First-principles data

Compound, Space group, Case, Method, Remark, Result
amorphous In-Ga oxide (In:Ga = 2:1), -, "O atom (bonded to 3 In at 1.99 to 2.08 Å), defect-free, quenched sample 1", r²SCAN, such values missed their lab check; a learned potential made the glass, ¹⁷O QCC (C_Q) 5.08 MHz; EFG tensor asymmetry 0.20
amorphous In-Ga-Zn oxide (In:Ga:Zn = 1:2:1), -, "O atom (neighbours Zn at 1.98 Å (which has 5 O), Ga at 2.01 Å (5 O), In at 2.18 Å (5 O), In at 2.25 Å (5 O); 2.79 Å from the defect) at an O vacancy (charge +2; the missing O was bonded to 3 In; nearest metals In at 2.3 Å, In at 2.5 Å, In at 2.7 Å, Ga at 3.3 Å and Ga at 3.9 Å)", r²SCAN ΔSCF, "not checked against measurements; a learned potential made the glass; without the cell's charged background, about 0.2 eV higher per unit of positive charge", O 1s core-level binding energy shift relative to the O average in the defect-free film 0.23 eV
ZnO, -, "substitutional nitrogen on the oxygen site next to substitutional fluorine on the oxygen site, charge +1, spin 1/2, about Cs symmetry, nucleus: F with 4 Zn at 2.15 to 2.24 Å, part of the defect, 3.21 Å from the atom with the most spin", HSE06, in a test radical the isotropic part was over 25% off the all-electron value, isotropic ¹⁹F hyperfine coupling constant -12.7 MHz; axial component b of the fluorine-19 hyperfine interaction (A∥ = a_iso + 2b) 0.43 MHz
polar orthorhombic (Pca21) ZrO2 with Sb on 6.25% of the cation sites and compensating vacancies on 1.56% of the O sites, -, "stress-free, one quasi-random Zr30Sb2O63 cell, single domain, axis 1 the long one and 3 along the polarization as counted from fluorite", LDA, not checked against measurements, elastic stiffness constant C44 83 GPa; elastic stiffness constant C55 86 GPa; elastic stiffness constant C66 116 GPa
"HfO2 in the polar orthorhombic Pca2_1 structure with Zr replacing 75% of the cations, the dopants filling adjacent (001) cation planes of the polar phase in turn", -, "stress-free Zr24Hf8O64 supercell, uniform ferroelectric switching through the tetragonal phase", HSE06 on r²SCAN+rVV10 geometries, not checked against measurements, switching barrier E_b 50.0 meV per formula unit
m-HfO2, -, "substitutional selenium on the oxygen site, 4-fold Hf-coordinated O site, mean distance 2.20 Å, total magnetic moment 0 μB for q = +6 and 1 μB for q = +5, metastable configuration for q = +6", HISS, it has rearranged away from the named sites; one charge is never the lowest (negative U); an unsure charge correction; one vibration describes it poorly; such values missed their lab check, "Huang-Rhys parameter for charge state +6, from the relaxed geometry of charge state +5 88; ħΩ (charge +6, +6/+5 configuration coordinate) 24 meV; Huang-Rhys parameter for charge state +5, from the relaxed geometry of charge state +6 160; ħΩ (charge +5, +6/+5 configuration coordinate) 19 meV"
"amorphous MoO3 with an OH density of 4.1 nm⁻², as a model of native Mo oxide", -, "reaction O-H* + MoO2Cl2 → O-MoO2Cl* + HCl at a full inhibitor layer of 3-hexyne (bound by hexyne + H* → C6H11*; 2.7 per nm²), slab cell with a surface area of 1.46 nm²", r²SCAN+rVV10, not checked against measurements; one patch of a glass that a learned potential made; the separated products may be too high, "ΔE, separated reactants → separated products 0.55 eV"
adsorbate-free Rh(111), -, "N atom (bonded to 2 C and Si) of intact adsorbed SiH(NMe2)3, adsorption density 1.01 nm⁻²", PBEsol ΔSCF on r²SCAN+rVV10 geometries, "not checked against measurements; partly dissociated, with a bond stretched by over 18%; at best metastable, as a reacted form is lower", "ΔE_B(N 1s) relative to gas-phase 3DMAS (N bound to 2 C and Si), with Φ of the adsorbate-free surface added to the adsorbate's E_B -0.65 eV"
gas-phase dissociative ionization e⁻ + FeCp(SiH3)(CO)2 → FeCp(CO)2⁺ + SiH3 + 2 e⁻, -, -, PBE0-D3(BJ)//ωB97X-D3(BJ), not checked against measurements; the double hybrid and the other functionals disagree, thermochemical threshold at 0 K 9.40 eV
an isolated pair of neutral S and Ar atoms, -, "lowest electronic state found, head-on collision, by centre-of-mass energy", scalar-relativistic CCSD(T), not checked against measurements, distance of closest approach r_0 at E = 1 eV 2.339 Å; distance of closest approach r_0 at E = 3 eV 1.782 Å; distance of closest approach r_0 at E = 10 eV 1.471 Å; distance of closest approach r_0 at E = 30 eV 1.223 Å; distance of closest approach r_0 at E = 100 eV 0.957 Å; distance of closest approach r_0 at E = 300 eV 0.685 Å
gas-phase reaction B(tBu)Cl2 → BHCl2 + Me2C=CH2, -, -, ωB97M-V//PBE0-D3(BJ), not checked against measurements, ΔrH(298 K) 119.0 kJ mol⁻¹; Gibbs free energy of reaction at 298 K and 1 bar 69 kJ mol⁻¹; Gibbs free energy of reaction at 500 K and 1 bar 35 kJ mol⁻¹; Gibbs free energy of reaction at 700 K and 1 bar 1 kJ mol⁻¹
ZB GaN containing 25% calcium and 25% zirconium (cation basis), -, "σ = 0, single SQS configuration, Ga24Ca12Zr12N48", r²SCAN+rVV10, -, effective coordination number of Ga 3.9; average length of bonds to Ga 1.976 Å; effective coordination number of Zr 3.9; average length of bonds to Zr 2.070 Å; effective coordination number of Ca 3.9; average length of bonds to Ca 2.297 Å
the reaction MoO(OH)Cl2* → Mo(OH)Cl2* + O* on Mo/N-terminated β-Mo2N(001), -, -, r²SCAN+rVV10//rev-vdW-DF2, this method puts whole depositions too far uphill, ΔE_rxn (species adsorbed separately) 1.09 eV
"H–N bond cleavage in adsorbed NH, leaving H* and N*, on Al3Ta(110) with Al termination", -, -, optB88-vdW//rev-vdW-DF2, the same calculation in rev-vdW-DF2 missed its lab check, reaction barrier measured from the adsorbed reactant 1.71 eV
"Y-doped, O-deficient tetragonal Hf0.5Zr0.5O2 (P42/nmc) with Y on 6.25% of cation sites and compensating vacancies on 1.56% of O sites", -, "epitaxially strained to the (111) plane of the polar phase at +1% biaxial strain, in its own lowest-energy orientation, single Hf15Zr15Y2O63 SQS", r²SCAN, "not checked against measurements; the tetragonal cell is distorted, and is tetragonal only on average", average high-frequency dielectric constant ε_∞ 4.80
O vacancy close to the interface between Al2O3 and 4H-SiC(0001), -, "1.8 Å into the amorphous Al2O3 from interface 2, the C face, (000-1), of 4H-SiC against Al2O3, at a site bonded to 3 Al, Fermi level at the VBM of 4H-SiC, against O2 molecules", r²SCAN, one site in one model; includes a wider rearrangement of the stack; not converged with the cell's size; a lower structure may be missing; not checked against measurements, E_f (q = +2) 5.27 eV
two-atom system of uncharged Ne and Xe in free space, -, "lowest-lying state found, measured from the free-atom dissociation limit", scalar-relativistic PBE0, the same calculation in r2SCAN missed its lab check on noble gases' repulsion below 80 eV, V(r = 1.1 Å) 62.26 eV; V(r = 1.2 Å) 42.09 eV; V(r = 1.3 Å) 29.50 eV; V(r = 1.4 Å) 21.30 eV; V(r = 1.5 Å) 15.67 eV; V(r = 1.6 Å) 11.60 eV
S-doped Cu Σ5 (310)[001] symmetric tilt grain boundary (fcc), -, 0.81 nm² per solute atom, r²SCAN, this method missed its lab check, "E_seg,min (from a bulk Cu substitutional site, negative if bound) -1.03 eV"
"Ba-doped, O-deficient tetragonal HfO2 (P42/nmc) with Ba on 3.12% of cation sites and compensating vacancies on 1.56% of O sites", -, "σ = 0, single SQS configuration, Hf31BaO63", HSE06, "the same calculation in r2SCAN+rVV10 missed its lab check; the tetragonal cell is distorted, and is tetragonal only on average", "mean static k value at fixed strain 33.9; lowest principal static κ at fixed strain 26.7; middle principal static relative permittivity at fixed strain 32.5; ε_max^S (static, largest principal value) 42.4"
amorphous TiO2 with 4.1 OH per nm², -, "reaction Ru(tmm)(CO)3 → Ru(tmm)(CO)2* + CO (Ru(tmm)(CO)3 = tricarbonyl(trimethylenemethane)ruthenium) at a full inhibitor layer of 3-hexyne (bound by hexyne + H* → C6H11*; 2.7 per nm²), less one molecule per cell,, 1.46 nm² cell", rev-vdW-DF2//r²SCAN+rVV10, not checked against measurements; one patch of a glass that a learned potential made; the separated products may be too high, "ΔE, separated reactants → separated products 0.74 eV"
"tBuOH adsorbed on Si0.5Ge0.5(100)-(2×1), with one H on each dimer atom", -, "molecular adsorption, coverage 0.82 nm⁻²", r²SCAN+rVV10, "one random arrangement of the alloy; at best metastable, as a reacted form is lower in r2SCAN+rVV10", net QTAIM charge of the adsorbate -0.02 e; shift in the local vacuum level above the surface upon adsorption -0.27 eV
alpha-quartz SiO2, -, "oxygen vacancy next to substitutional boron on the silicon site, charge +1, atom: O with 3 Si at 1.77 to 1.82 Å, 1.8 Å from the defect", r²SCAN ΔSCF, such values missed their lab check; an unsure alignment, O 1s binding energy shift with respect to the pristine bulk 2.99 eV; O 1s initial-state CLS vs. defect-free bulk 3.38 eV
short-circuited metal-insulator-metal stack of hexagonal wurtzite Al0.67Sc0.33N(0001) with SrO-terminated SrIrO3(001) on both sides, -, "8 cation planes thick, ordered alloy with zigzag chains of the rarer cation, cubic perovskite SrIrO3 strained to fit the film, single domain, polarity named as it started, at the interface that the polarization points toward", r²SCAN+rVV10, "not checked against measurements; the electrode is strained by up to 5.1%; the film didn't stay uniform, so its phase and any polarization are only the starting ones; an electrode reconstructed; an interface reacted", areal density of contacts between scandium in the film and strontium in the electrode 8.4 per nm²; minimum Sc(film)–Sr(electrode) interatomic distance d_min 3.38 Å; mean contact distance d(Sc_film–Sr_electrode) 3.70 Å
"wurtzite AlN alloyed with Mg and Ta at 25% and 12.5% of the cation sites, respectively", -, "σ = 0, single SQS configuration, Al30Mg12Ta6N48", GGA-PBEsol, not checked against measurements, unit-cell dimension a 3.226 Å; c-axis lattice parameter 5.053 Å
4H-SiC, -, "interstitial nickel atom, 4H polytype, charge +2, spin 1, about C3v symmetry, nucleus: Si with 4 C at 1.87 to 1.91 Å, 3.97 Å from the atom with the most spin, mean of 3 alike", r²SCAN on HSE06 geometries, the isotropic part lacks core polarization, ²⁹Si isotropic hyperfine coupling constant -14.8 MHz; axial spin-dipolar term b of the ²⁹Si A-tensor (A∥ = a_iso + 2b) -3.07 MHz
"Si (001) (2×1 phase, H-capped elsewhere)", -, "band of the antisymmetric Si-H stretch of SiH3 bonded to Si (2 modes per cell) at the reacting site after the step Si2H6(g) → Si2H5* + H* (at the two atoms of one dimer (bare Si and bare Si)), A_cell = 2.4 nm²", GGA-PBEsol, not checked against measurements; the product may have lower forms, absolute IR intensity A per cell (E-field perpendicular to the surface) 54 km/mol
a free-standing (111) film of 5 cation layers cut from cubic (Fm-3m) ZrO2, -, with 4 H2O taken up on each face per 45 Å² cell, r²SCAN+rVV10, "not checked against measurements; the film left that phase as it relaxed, and what it became depends on the search", "ECN of cation layer 1 from each surface, averaged over the two sides 6.0; ECN of cation layer 2 from each surface, averaged over the two sides 6.4; ECN of cation layer 3 from each surface, averaged over the two sides 6.4"
addition of H2O to [SbF(OH)3]⁻ with loss of H⁺ to form [SbF(OH)4]²⁻ in aqueous media, -, -, ωB97M-V/SMD//B3LYP-D4 with no outer waters and a literature proton hydration energy, this method missed its lab check; the method's mean absolute error on like measurements is 4.1 log units, "pKa value at 25 °C 24.0; standard free energy of reaction (ΔG°_r, 25 °C) 136.8 kJ mol⁻¹"
wurtzite GaN, P63mc, "Fe on Ga's site next to interstitial H, charge 0, Cs symmetry, local vibrational mode: the highest of 4, mainly a stretch of N-H", RPBE at r²SCAN's lattice, -, harmonic wavenumber ν̃ 3118 cm-1
α-Al2O3, -, "interstitial cobalt atom, most stable configuration on the diffusion path", r²SCAN, the supercell may bias an open shell's anisotropy; not checked against measurements, "minimum eigenvalue of the elastic dipole tensor P(q = +1), electron chemical potential at the VBM (positive for a defect that expands the host) 11.3 eV; P_2 (principal elastic dipole components ordered P_1 ≤ P_2 ≤ P_3, positive = expansive), q = +1, E_F = E_VBM 11.3 eV; maximum principal elastic dipole, charge +1, E_F − E_VBM = 0 (positive for expansion) 26.4 eV"
cubic BAs, F-43m, "Ge on B's site, charge +1, no free-carrier scattering", PBEsol (partly with r²SCAN force constants) + T-matrix and Boltzmann transport, "the same calculation in r2SCAN missed its lab check on dopants that give free carriers; from a small supercell, whose images affect the defect strongly", "lattice heat conductivity for 1 × 10¹⁷ defects per cubic centimetre at room temperature 1240 W/m-K; κ_L at room temperature with 1 × 10¹⁸ defects/cm³ 1100 W/m-K; κ_L at room temperature with 1 × 10¹⁹ defects/cm³ 604 W/m-K; k_ph (300 K, defect conc. 1e20 cm⁻³) 193 W/m-K; κ_lat(300 K) at a defect concentration of 1×10²¹ cm⁻³ 65.7 W/m-K"
aqueous [TeO(C2H3O2)(OH)4]⁻ ion, -, "octahedral, singlet, ligand bound by 1 carboxyl O; ligand, in any protonation state: acetate", ωB97M-V/SMD//B3LYP-D4 with no outer waters, -, Te–ligand Wiberg bond order (carboxyl O donor) 0.37; tellurium–oxo Wiberg bond order (WBO) 0.93; lowest Te–OH Wiberg bond index 0.56; highest Wiberg bond index (WBI) between Te and a hydroxide ligand 0.63